First-principles data

| Crystal | Symmetry | System | Method | Density of states within about 0.4 eV of the Fermi level [states/eV per atom] |
|---|---|---|---|---|
| Sc4P3Te | P6_3/mmc | neutral Te interstitial, supercell size: 48 atoms | DFT (PBEsol) | 0.290 |